{"formula": "rutile germanium dioxide", "sg": "P4_2/mnm, #136", "case": "density: 18, kelvin: 300, masses: electron 0.27 hole 1.37", "xc": "the equilibrium of free and self-trapped holes", "Fermi level at 300 K, above the valence-band top [eV]": 0.47, "share of the dopant's charge that native defects cancel [%]": 99}